Computed values

At the revTPSS level, rock salt NiO ((001)-plane biaxial strain: +1.6%, cell clamped out of plane) (remark: not the ground state) shows a net spin moment of 1.0 μB per atom.

At the DFT-PBEsol level, SrGeS2O8 in R-3m, #166 shows an E_form of -1.8 eV atom⁻¹.

According to r²SCAN+rVV10, Sn2GeSSe5 in P3m1, #156 has a cell length a of 3.727 Å, a cell length c of 18.42 Å, a density of 5.523 g/cm^3 and a mean nearest-neighbour distance of 2.639 Å.

At the DFT (r2SCAN) level, SrAu2GeS4 in I222, #23 shows a median photon energy of the optical transitions of 5.699 eV.

According to r²SCAN+rVV10, Sn2PtTe6 in P-3m1, #164 has an average volume per atom of 30 Å3/atom.

According to RPA@r²SCAN, Cr2Ru in Fd-3m has an E_form of 0.1 eV atom⁻¹.

At the DFT (r2SCAN) level, BaVCoP2 in I-4m2, #119 (P = 3 GPa) shows a cell length a of 3.822 Å, a cell length c of 12.74 Å, a density of 5.515 g/cm^3, a mean nearest-neighbour distance of 2.499 Å, a minimum distance from Ba to its nearest neighbors of 3.311 Å and a distance from Ba to its farthest first-shell neighbor of 3.822 Å.

According to PET-OMat-S (machine-learned potential), CuAl3As2S2 in P-4m2, #115 (in the unit cell of CuAl3As2Se2) has a Hill-averaged shear modulus G_H of 35.30 GPa, an E_VRH of 84.97 GPa, a second-order elastic constant C11 of 105.5 GPa, a second-order elastic constant C12 of 10.73 GPa, a second-order elastic constant C13 of 30.15 GPa and a second-order elastic constant C33 of 77.29 GPa.

According to MACE-MPA-0 (machine-learned potential), CoPdGe2Si2 in R-3m, #166 has a bulk modulus of 127 GPa.

At the PET-OMat-S (machine-learned potential) level, Co2Pt3Ni3 in Cm, #8 shows an average volume per atom of 13 Å3/atom.

At the WC level, Pb2CSn in Ama2 shows an average DOS within approximately ±0.2 eV of the Fermi level of 0.329 states/eV per atom.

According to DFT (r2SCAN), MoOs3 in Pmmn, #59 has an average DOS within approximately ±0.2 eV of the Fermi level of 0.755 states/eV per atom.

At the DFT (r2SCAN) level, CaAlF5 in Immm shows an E_form of -4.0 eV atom⁻¹.

According to hybrid DFT (HSE06), Cs2NaCoC6N6 in Fm-3m, #225 has a density of 2.543 g/cm^3, a mean nearest-neighbour distance of 1.627 Å, a cell length a of 10.96 Å and a mean distance d_avg of the 6 nearest atoms from the Na site of 2.445 Å.

According to vdW-DF3-opt1, Cd4Mg3S2Se5 in R3m, #160 has an E_form of -0.9 eV atom⁻¹.

At the DFT-PBEsol level, AuSnSb in P3m1, #156 shows a second-order elastic constant C13 of 59.87 GPa, a second-order elastic constant C33 of 92.31 GPa, a second-order elastic constant C44 of 37.27 GPa, a VRH Poisson's ratio of 0.372, a speed of sound (longitudinal, polycrystalline) of 3.011 km/s and a S-wave velocity of the polycrystalline material of 1.360 km/s.